First-principles data

ordered InSe0.5S0.5 in P3m1, trigonal (P3m1 order with 33% unlike pairs) was studied in PBE+D3 (remark: doubtful: it includes the strain energy of another functional's geometry), where its E_rel (reference: P-6m2 ordering, 33% unlike pairs) equals 0.193 meV atom⁻¹.